First-principles data

WC predicts that CdZnS2 (P-4m2, no. 115) ((110) biaxial strain, ε_∥ = +1.6%, ε_⊥ = 0) has a computed E_g of 1.20 eV. RS-DDH gives Cs2Hg2Br2I3Cl (Pm, no. 6) a computed E_g of 4.05 eV. HSEsol predicts that Sc3Ag3Te2Se4 (C2/m) (+1.12% shear strain between [001] and [010]) has a computed E_g of 1.21 eV. HISS predicts that C6H8N2Se2 (P21/c, no. 14) (remark: doubtful: the k-mesh, or the interpolation on it, may be too coarse) has a computed E_g of 0.51 eV. In the lab, unstrained CuGaSe2 (chalcopyrite, I-42d) shows a band gap of 1.68 eV. PBE0 gives chalcopyrite CuGaSe2 (I-42d, no. 122) (+1.6% isotropic strain within the (110) plane) a computed E_g of 1.88 eV. HSE06 gives MoZrN2 (P-6m2, no. 187) a computed E_g of 0.00 eV. rev-vdW-DF2 gives PbMoSe3Te (Pm, no. 6) a computed E_g of 0.00 eV. LDA gives GaAl2Se3 (C2/m, no. 12) a computed E_g of 1.57 eV. HSE06 gives PbZn4Te5 (R-3m, no. 166) (under 4 GPa) a computed E_g of 0.00 eV. r2SCAN+D4 gives Mg3Bi2S2Cl8 (C2/m, no. 12) a computed E_g of 2.25 eV. LC-ωPBE gives TlLiHgTe2 (I-4m2, no. 119) a computed E_g of 5.22 eV. r2SCAN+SOC predicts that Ti2SiCrC4 (P3m1) has a computed E_g of 0.00 eV. HSE06 predicts that HfFeRhIn (P-42m, no. 111) has a computed E_g of 0.00 eV. PBEsol gives Cu3In2Sn3 (R-3m, no. 166) a computed E_g of 0.00 eV. r²SCAN gives NbCo4Al3 (I4/mmm, no. 139) (-1% isotropic strain within the (001) plane) a computed E_g of 0.00 eV. HSE06+D3 predicts that C4O2Te4 (P21/c, no. 14) has a computed E_g of 2.34 eV.